DFT results

compound	symmetry	theory	CIELAB lightness L*	CIE a*	yellowness (b*)	C*_ab
Ga4Ni2RhSr	R-3m	DFT-r2SCAN	76	1	8	8
C2NbZr2	C2/m	DFT-r2SCAN	71	1	0.00	1
RhTiZr	Imma	DFT-r2SCAN	80	-1	4	4
CuGe2Mg3Y3	P-62m	DFT-r2SCAN	79	0.00	0.00	0.00
AuNbTa2	Cmmm	DFT-r2SCAN	81	5	8	9
Ta4Mo	I4/m	DFT-r2SCAN	76	1	2	2
AuBaO2	P63/mmc	DFT-r2SCAN	50	1	-7	7
Ca2S4ScY	P2/m	DFT-r2SCAN	47	29	30	42
CaPdSn	P-62m	DFT-r2SCAN	79	-3	6	7
Y4Ir2Ga	R-3m	DFT-r2SCAN	71	-1	5	5
Fr2K(CO3)2	C2/m	DFT-r2SCAN	22	8	-8	11
La2Pd3PtGa2	P3m1	DFT-r2SCAN	70	7	1	8